DFT results

| compound | space group | method | formation energy [eV/atom] |
|---|---|---|---|
| Al2BiP | I-42d | DFT (r2SCAN) | -0.32 |